Simulation summary

At the DFT (r2SCAN) level, CaTaB4 [P6/mmm] shows a volume of 10 Å³ per atom.